Simulation summary

* hydroxylated m-HfO$_2$($\bar{1}$11) slab with 2.3 singly coordinated and 2.3 bridge-bonded OH groups per nm² of surface, N atom (in C4H12HfN2; bonded to 2 C and Hf, and to Hf of the surface) of the adsorbed product of the step O-H* + O-Hf(NMe2)3* → (O)2Hf(NMe2)2* + HNMe2 (earlier: Hf(NMe2)4 binds at O-H and loses NMe2 as HNMe2), coverage 0.76 per nm²: r2SCAN+rVV10 (remark: the product may have lower forms) shortest bond length N-C 1.46 Å, longest bond length N-C 1.47 Å, bond length N-Hf 2.24 Å, bond length N-Hf (to the surface) 2.32 Å, height above the adsorbate-free surface's top heavy atom 0.7 Å